Computed values

formula, space group, system, functional, remark, result
PtNi2Al3, No. 65, "(1 0 0) surface plane, 4.1 Å film", DFT (PBEsol), -, mean distance to the closest neighbouring atom 2.500 Å; separation of the film's two opposite outermost atomic planes 2.164 Å; minimum atomic pair distance r_min 2.471 Å
CaCO, -, "(100) film, about 9 Å thick, with B for the outermost C", DFT (PBEsol), -, mean distance to the closest neighbouring atom 1.650 Å; vertical distance between the top and bottom atoms 8.155 Å; distance from a substituted site to the nearest host atom in the film 1.266 Å
In2Al3Ga3As8, No. 5, -, DFT (PBEsol), -, cell volume per atom 24.2 Å³ per atom
KNa2Nb3S9, P3m1, -, DFT (PBEsol), doubtful: it includes the strain energy of another functional's geometry, E_form -0.89 eV per atom
NaCu7O4, No. 12, "substitutional fluorine impurity at the oxygen site (4-fold site), 1 in 8", DFT (r2SCAN), -, largest atomic spin magnetic moment 0.115 μB
Ga3Al2P2As3, No. 8, "neutral arsenic-on-phosphorus antisite (next to 3 Al and 1 Ga), 30-atom cell", DFT (PBEsol), -, mean outward NN displacement Δr around the defect 0.062 Å; largest displacement of a host atom 0.065 Å
In2Ga2AlP5, No. 44, "(0 1 0) surface plane, 6.0 Å film", optB88-vdW, doubtful: it includes the strain energy of another functional's geometry, surface formation energy 0.91 J/m²
BiI3-type VBr3, -, "two-dimensional crystal, 2 layers", rev-vdW-DF2, -, largest atomic spin magnetic moment 1.914 μB
Al3In3WO12, No. 146, -, MACE-MPA-0 (machine-learned potential), -, S-wave velocity of the polycrystalline material 2.118 km/s; Debye temperature (elastic) 318.6 K
NiAl2, No. 164, "substitutional cadmium impurity at the aluminum site, 25% Cd", DFT (LDA), -, density of states within about 0.4 eV of the Fermi energy 0.490 states/eV per atom
CdHgSTe, P3m1, "(11-20) surface, 8.7 Å film", DFT (LDA), -, electron affinity (EA) 4.58 eV
AuCdSn2, No. 164, "substitutional magnesium impurity at the cadmium site, 1 in 9", PBE+D3(BJ), -, density of states within about 0.4 eV of the Fermi energy 0.360 states/eV per atom